Calculated properties

- intermediate in the aqueous cleavage of the Hf-O bond of Hf(OH)3-OHf(OH)3 (a cluster model of HfO2) by HF2⁻ with NH4⁺, 3 further explicit waters, etchant at 1 mol/L, its parts already together, a path on which the metal first binds the new group; at this point: with the bond whole and a new group other than water on the metal: B3LYP-D4/C-PCM Hf-O distance (bond to the leaving group) 2.188 Å, Hf-F distance (new bond) 2.032 Å, angle between the new bond and the bond to the leaving group 84 degrees